Computed values

reaction HCHO* → CH₂* + O* on Ir(111) precovered with 1.9 hfac per nm², 1.61 nm² cell, hfac: hexafluoroacetylacetonate / harmonic transition-state theory on r2SCAN+rVV10//rev-vdW-DF2 (remark: the same calculation in rev-vdW-DF2 missed its lab check on clean surfaces' barriers) / log10 of the forward rate constant in s⁻¹ (200 °C): 1.3 / log10 of the forward rate constant in s⁻¹ (300 °C): 3.4 / log10 of the forward rate constant in s⁻¹ (400 °C): 4.9 / log10 of the backward rate constant in s⁻¹ (300 °C, per site at unit coverages): 1.7